DFT results

Sc4CSb2N [P-3m1] by DFT (r2SCAN) -> VLT (10 nm film) 33 %
CaPtP [P-6m2] by DFT (r2SCAN) -> VLT (10 nm film) 45 %
calcium nickel germanide CaNiGe [I4_1md, tetragonal] by DFT (r2SCAN) -> VLT (10 nm film) 32 %
mercury tantalum fluoride Hg2TaF6 [Cmmm, orthorhombic] by r2SCAN+rVV10 -> VLT (10 nm film) 85 %
magnesium bismuth nitride Mg2BiN [R-3m, rhombohedral] by DFT (r2SCAN) -> VLT (10 nm film) 59 %
lead yttrium oxide PbY2O2 [I4/mmm, tetragonal] by DFT (r2SCAN) -> VLT (10 nm film) 82 %
lead chloride PbCl3 [Pmmn, orthorhombic] by r2SCAN+rVV10 -> VLT (10 nm film) 81 %
Bi [I4/mmm] by r2SCAN+rVV10 -> VLT (10 nm film) 24 %
calcium platinum oxide CaPt2O4 [P4_2/mmc, tetragonal] by DFT (r2SCAN) -> VLT (10 nm film) 74 %
lithium germanide Li9Ge4 [Cmcm, orthorhombic] by DFT (r2SCAN) -> VLT (10 nm film) 59 %
SrPt3Al2 [P6/mmm] by DFT (r2SCAN) -> VLT (10 nm film) 31 %
SrNi3 [R-3m] by DFT (r2SCAN) -> VLT (10 nm film) 32 %
Ca2InSbP [P21/m] by r2SCAN+rVV10 -> VLT (10 nm film) 42 %
barium strontium copper germanide BaSrCu2Ge2 [P-3m1, trigonal] by DFT (r2SCAN) -> VLT (10 nm film) 43 %
InSc4SiC2 [P-6m2, hexagonal] by DFT (r2SCAN) -> VLT (10 nm film) 33 %
LiPd [P-6m2] by DFT (r2SCAN) -> VLT (10 nm film) 34 %
MgIrZnSi [P63mc] by DFT (r2SCAN) -> VLT (10 nm film) 31 %
barium strontium iridium nitride BaSrIr2N2 [P-4m2, tetragonal] by DFT (r2SCAN) -> VLT (10 nm film) 50 %
lanthanum silicide LaSi3 [Cmcm, orthorhombic] by DFT (r2SCAN) -> VLT (10 nm film) 25 %
barium platinum antimonide BaPtSb [P-6m2, hexagonal] by r2SCAN+rVV10 -> VLT (10 nm film) 45 %
BiP (bismuth phosphide) [C2/m, monoclinic] by r2SCAN+rVV10 -> VLT (10 nm film) 37 %
Y2SeBr2 [R-3m, rhombohedral] by r2SCAN+rVV10 -> VLT (10 nm film) 57 %
Cu3Te2S [Cmcm, orthorhombic] by DFT (r2SCAN) -> VLT (10 nm film) 56 %
strontium calcium rhodium nitride SrCaRh2N2 [P-4m2, tetragonal] by DFT (r2SCAN) -> VLT (10 nm film) 52 %
VO2Te [C2/m] by r2SCAN+U -> VLT (10 nm film) 44 %
SnSb (tin antimonide) [Cmcm, orthorhombic] by r2SCAN+rVV10 -> VLT (10 nm film) 12 %
intermetallic MgPd2Zn2 [P4/mbm, tetragonal] by DFT (r2SCAN) -> VLT (10 nm film) 33 %
strontium rhodium silicide Sr2RhSi [Amm2, orthorhombic] by DFT (r2SCAN) -> VLT (10 nm film) 34 %
intermetallic Ba2GaBi4 [I4/mmm, tetragonal] by r2SCAN+rVV10 -> VLT (10 nm film) 33 %
Ca2As2Te [I4/mmm, tetragonal] by r2SCAN+rVV10 -> VLT (10 nm film) 63 %
strontium gallium germanide SrGaGe [P6_3/mmc, hexagonal] by DFT (r2SCAN) -> VLT (10 nm film) 37 %
LuScO2 [R-3m] by DFT (r2SCAN) -> VLT (10 nm film) 56 %